When a C atom (bonded to 2 H, C and Ga; one of 3 alike) of intact adsorbed GaEt3 on Si(100)-(2×1) slab with one OH at the same end of every dimer in a row and one H at the opposite end (coverage 0.85 per nm²) is calculated with PBEsol ΔSCF on r²SCAN+rVV10 geometries (remark: not checked against measurements), the core-level C 1s binding-energy shift (relative to C bonded to 2 H, C and Ga in gaseous GaEt3) is -1.95 eV. We ran PBEsol ΔSCF on r²SCAN+rVV10 geometries on a C atom (bonded to H, 2 C and Ru; one of 4 alike) of intact adsorbed Ru(EtCp)2 on clean Mo(110) (coverage 0.89 per nm²) (remark: not checked against measurements; partly dissociated, with a bond stretched by over 18%) and found that its C 1s chemical shift ΔEb against C with H, 2 C and Ru neighbours (the heavy ones at 1.43, 1.43 and 2.18 Å) in Ru(EtCp)2 vapour, corrected by adding the work function of the adsorbate-free substrate is -0.65 eV. When a C atom (bonded to 2 H, N and C; one of 2 alike) of intact adsorbed SiH3(NEt2) on amorphous Al2O3 bearing 7.2 OH groups per square nanometer (coverage 0.90 per nm²) is calculated with HSE06 ΔSCF on r²SCAN+rVV10 geometries (remark: not checked against measurements; one small patch, and a learned potential made the glass; the surface is metastable, as it has a lower form), the core-level C 1s binding-energy shift (relative to C bonded to 2 H, N and C in gaseous SiH3(NEt2)) is -0.17 eV. When a C atom (bonded to H and 2 C, and to 3 Rh of the surface) of intact adsorbed MgCp2 on clean Rh(111) (coverage 1.01 per nm²) is calculated with PBEsol ΔSCF on r²SCAN+rVV10 geometries (remark: not checked against measurements; partly dissociated, with a bond stretched by over 18%; at best metastable, as a reacted form is lower), the core-level C 1s binding-energy shift (relative to C bonded to H, 2 C and Mg in gaseous MgCp2, after adding the adsorbate-free surface's work function) is -0.22 eV.